compound  space group  method  remark  highest optical phonon frequency at Γ [cm-1]
CuTaZn2  P4mm, no. 99  GGA-PBEsol  without LO-TO splitting  218